tetragonal CsN$_3$(100) covered by cubic Al(110) by r2SCAN+rVV10 with HSE06 band edges (remark: this method failed a lab check: a barrier's change between two metals on one substrate) => electron barrier 1.35 eV, hole barrier 4.05 eV
monolayer WSSe (S side down) on Ti2CCl2 by r2SCAN+rVV10 => unrelaxed work of separation 0.307 J/m², spacing 3.17 Å, work function of the contact 4.62 eV, change of vacuum level on adding the sheet -0.562 eV
rhombohedral GeTe(11$\bar{2}$0) on tetragonal HfSiO$_4$(100) by r2SCAN+rVV10 with HSE06 band edges => valence offset (film less substrate) 4.56 eV, conduction offset (film less substrate) -2.03 eV
AgMg(110) on SrO(110) (rock salt structure) by r2SCAN+rVV10 => spacing 2.67 Å